Simulation summary

r²SCAN+U+rVV10 gives monoclinic Cu₃Se₂O₆F₂ (C2/m, No. 12) a volume of 13.1 Å3/atom.
rev-vdW-DF2 gives monoclinic Li₅PSe₄Cl₂ (Cm, No. 8) a volume of 22.1 Å3/atom.
r2SCAN meta-GGA gives trigonal RuTiSbO₆ (P312, No. 149) a volume of 10.7 Å3/atom.
r2SCAN meta-GGA predicts that Ca2PdO4 (I4/mmm) has a volume of 12.7 Å3/atom.
r2SCAN meta-GGA gives triclinic BaGeO₃ (P1̄, No. 2) a volume of 17.3 Å3/atom.
r²SCAN+rVV10 predicts that Sb3Te2 (R-3m) has a volume of 31.2 Å3/atom.
r2SCAN meta-GGA gives monoclinic intermetallic Ca₅Al₂ (P2₁/m, No. 11) a volume of 32.5 Å3/atom.
r²SCAN+U predicts that monoclinic thallium manganese sulfide (TlMn₂S₄) (P2/m, No. 10) has a volume of 23.2 Å3/atom.
r2SCAN meta-GGA gives monoclinic barium lanthanum bismuth oxide (Ba₂LaBiO₆) (C2/m, No. 12) a volume of 17.1 Å3/atom.
HSE06+D3 gives orthorhombic HfGeTe₃ (Pnma, No. 62) a volume of 29.7 Å3/atom.
r²SCAN+rVV10 gives Li3BaP2 (C2/m) a volume of 19.5 Å3/atom.
r2SCAN meta-GGA predicts that tetragonal calcium tin telluride (Ca₃SnTe₄) (P4/mmm, No. 123) has a volume of 32.6 Å3/atom.